Calculated properties

Task: estimate the HSE06+D3 result for orthorhombic C4H6N2S2Sn (space group Pmmn, #59) (remark: doubtful).
Answer: directionally averaged hole effective mass (harmonic mean) 1.953 m_e

Task: estimate the HSE12 result for monoclinic C2F2O4Xe (space group C2/m, #12) (biaxial ε∥ = -3%, (100) plane) (remark: doubtful).
Answer: directionally averaged hole effective mass (harmonic mean) 3.656 m_e

Task: estimate the LDA result for triclinic GeHg3O4 (space group P1, #1) (+1.5% (100) biaxial strain, out-of-plane dimension fixed).
Answer: directionally averaged hole effective mass (harmonic mean) 1.224 m_e

Q: What does WC give for tetragonal copper mercury titanium sulfide Cu2HgTiS4 (space group I-42m, #121) (+2.25% strain applied along the [100] axis) (remark: doubtful)?
A: The directionally averaged hole effective mass (harmonic mean) is 0.597 m_e.

Task: estimate the r2SCAN result for alpha-H2O4U (biaxial ε∥ = +1%, (100) plane).
Answer: directionally averaged hole effective mass (harmonic mean) 1.878 m_e, E_strained − E_unstrained 0.657 meV/atom and average in-plane stress (tensile positive) 0.950 GPa

Task: estimate the MVS result for trigonal strontium astatide (SrAt2) (space group P-3m1, #164).
Answer: directionally averaged hole effective mass (harmonic mean) 0.740 m_e

Q: What does r2SCAN give for guanajuatite (bismuth(III) selenide) (-1.5% strain applied along the [010] axis)?
A: The directionally averaged hole effective mass (harmonic mean) is 0.813 m_e, the E_strained − E_unstrained is 1.333 meV/atom and the uniaxial stress σ (positive in tension) is -0.962 GPa.
Experimentally, unstrained Bi2Se3 (R-3m) has a hole mass of 0.12 m_e.

Q: What does vdW-DF-cx give for triclinic C24H16F4I2N2 (space group P-1, #2) (uniaxial strain ∥ [010]: +2.4%, transverse dimensions constant)?
A: The directionally averaged hole effective mass (harmonic mean) is 4.073 m_e.

Q: What does PBEsol give for tetragonal ordered GaP0.875Sb0.125 (space group I-42m, #121) (biaxial ε∥ = +1.6%, (001) plane)?
A: The directionally averaged hole effective mass (harmonic mean) is 0.175 m_e, the E_strained − E_unstrained is 4.028 meV/atom and the average in-plane stress (tensile positive) is 1.981 GPa.

Q: What does r2SCAN give for orthorhombic bismuth niobate (BiNbO4) (space group Cmc2_1, #36) (uniaxial strain ∥ [100]: +2%, transverse dimensions constant)?
A: The directionally averaged hole effective mass (harmonic mean) is 1.451 m_e, the E_strained − E_unstrained is 5.334 meV/atom and the uniaxial stress σ (positive in tension) is 6.486 GPa.

Task: estimate the PBEsol result for tetragonal As5B4Sc (space group I-4, #82).
Answer: directionally averaged hole effective mass (harmonic mean) 0.464 m_e

Task: estimate the r2SCAN result for rhombohedral indium gallium aluminum phosphide InGa4Al2P7 (space group R3m, #160).
Answer: directionally averaged hole effective mass (harmonic mean) 0.370 m_e